Simulation summary

alpha-gallium oxide (space group R$\bar{3}$c), Zn-on-Ga substitution (Zn$_\text{Ga}$), direction-averaged, q = -1, n$_{def}$ = 1e20 cm⁻³, carrier-phonon scattering not included by r2SCAN + T-matrix and Boltzmann transport (remark: this method missed its lab check on dopants that give free carriers; the defect's scattering is probably a little low) -> reduction of the lattice thermal conductivity at 300 K 2.7 %, added thermal resistivity at 300 K 1.7 m K/kW
single Pd adatom on a free-standing pristine 1T-TiS$_2$ monolayer by RPBE on r2SCAN+rVV10 geometries (remark: not checked against measurements) -> barrier to pass through the sheet from where it lands 2.27 eV
elementary step acac* + N$_2$H$_4$* -> Hacac* + NH$_2$NH* on the Ir(111) surface, Hacac: acetylacetone (enol), acac: acetylacetonate by rev-vdW-DF2 (remark: not checked against measurements) -> reaction energy (each species adsorbed separately) -0.22 eV
Ga–P oxidation by HO$_2$⁻(aq) in GaP modeled as the Ga(OH)$_2$(H$_2$O)-PH$_2$ cluster, 3 extra explicit H2O, [etchant] = 1 M, multistep oxidation pathway by ωB97M-V/SMD//B3LYP-D4 (remark: this method missed its lab check; includes the metal's uptake of water; the metal may hold too few waters) -> Gibbs energy of the reactant complex relative to the separated reactants (25 °C) -46.2 kJ/mol, Gibbs energy of the first intermediate relative to the separated reactants (with the bond whole and no new group other than water on the metal after the oxidant has split, 25 °C) -298.9 kJ/mol, Gibbs energy of the second transition state relative to the separated reactants (2 H transfers, 25 °C) -296.5 kJ/mol, Gibbs energy of the second intermediate relative to the separated reactants (with the bond whole and no new group other than water on the metal after the oxidant has split, 25 °C) -372.9 kJ/mol, Gibbs energy of the third transition state relative to the separated reactants (Ga-O forms, Ga-P breaks and 2 H transfers, 25 °C) -312.7 kJ/mol, Gibbs energy of the product complex relative to the separated reactants (25 °C) -395.5 kJ/mol
amorphous In-Zn-O with In:Zn = 1:2, In atom (neighbours O at 2.17, 2.19, 2.20, 2.21, 2.23 and 2.32 Å; nearest metal Zn at 3.09 Å; 6.02 Å from the defect) at an O vacancy (charge +1; the missing O was bonded to 1 In and 3 Zn; nearest metals In at 2.2 Å, Zn at 2.4 Å, Zn at 2.5 Å, Zn at 2.6 Å and Zn at 3.3 Å) by LAK on r2SCAN geometries (remark: not checked against measurements; a learned potential made the glass; the structure isn't a minimum in HSE06; it may ionize in a larger cell; the isotropic part lacks core polarization; this form is never the stable one in HSE06) -> isotropic ¹¹⁵In hyperfine coupling 23.8 MHz, principal ¹¹⁵In hyperfine value (smallest in size) 22.4 MHz, principal ¹¹⁵In hyperfine value (middle in size) 22.5 MHz, principal ¹¹⁵In hyperfine value (largest in size) 26.5 MHz
amorphous In-Ga-Zn oxide (In:Ga:Zn = 3:1:2), 96 O atoms, defect-free, quenched sample 5 by HSE06 on r2SCAN geometries (remark: such values missed their lab check; a learned potential made the glass) -> mean size of the quadrupole coupling C_Q of ¹⁷O (over all) 3.65 MHz, mean size of the quadrupole coupling C_Q of ¹⁷O (over the 45 bonded to 3 metals) 4.94 MHz, mean size of the quadrupole coupling C_Q of ¹⁷O (over the 51 bonded to 4 metals) 2.51 MHz
bare a-InGaZnO$_4$ surface, C atom (in C6H15InN; bonded to 3 H and N; one of 2 alike) of reacted (3-dimethylaminopropyl)dimethylindium (split into C6H15InN (on O) and CH3 (on In)), surface coverage 0.86 nm⁻² by r2SCAN ΔSCF on r2SCAN+rVV10 geometries (remark: its lab check passed, but had no case like this; one small patch, and a learned potential made the glass; other products may be lower) -> core-level C 1s binding energy (from the vacuum level of the adsorbate-free surface, calibrated to one measured line) 291.68 eV
hydrogenated amorphous silicon carbide (SiC:H) with 42% H (modelled as Si40C44H60), reaction Si-C + H2 → Si-H + H-C of one molecule with one Si-C bond, at one 1.88 Å bond picked as typical, with the attacked Si bonded to 4 C, and the leaving C to 2 H and 2 Si at angles of 107°, 108° and 111° to the bond by r2SCAN+rVV10 (remark: this method missed its lab check on reaction energies; the glass is a bond-switching model) -> free energy of reaction (each gas at 1 bar, 25 °C) 1.64 eV, free energy of reaction (each gas at 1 bar, 400 °C) 2.14 eV, free energy of reaction (each gas at 1 bar, 900 °C) 2.82 eV
bare TiN(100), reaction MoO2Cl2 → MoO2Cl2* (between the inhibitors) at a full inhibitor layer of 1-hexyne (bound by BuCCH → C6H9* + ½ H2; 5.6 per nm²), less one molecule per cell,, 1.78 nm² cell by r2SCAN+rVV10 (remark: not checked against measurements; the top may be a constrained point on the way into the layer) -> transition-state energy (relative to the separated reactants) -0.44 eV, activation barrier (from the adsorbed state) 0.24 eV
unimolecular decomposition of AlClBr(g) to AlCl(g) and Br(g) by r2SCAN-D4//ωB97X-D3(BJ) (remark: not checked against measurements) -> bond dissociation energy at 0 K 2.70 eV
A15 triniobium aluminide, r²SCAN geometry by r2SCAN+SOC + Boltzmann transport with a constant mean free path (remark: the same calculation in r2SCAN missed its lab check; the lattice has imaginary phonons at 295 K in one or more functionals) -> ordinary weak-field Hall coefficient at 295 K (negative if electron-like) -1.61 ×10⁻¹⁰ m³/C
a-InGaZnO (In:Ga:Zn = 1:1:2), O atom (bonded to 1 In, 1 Ga and 2 Zn; to 1 Ga and 2 Zn without the defect; 3.72 Å from the defect) at interstitial H (charge +1; as a hydroxyl; nearest metals Zn at 2.3 Å, Zn at 2.6 Å, Zn at 2.6 Å, In at 2.7 Å and In at 2.8 Å) by r2SCAN (remark: not checked against measurements; a learned potential made the glass; without the cell's charged background, about 0.2 eV higher per unit of positive charge; with the core hole its sign may differ) -> initial-state O 1s binding-energy shift (relative to its element's mean in the defect-free film) 0.38 eV, initial-state O 1s binding-energy shift (relative to the same atom without the defect) 0.40 eV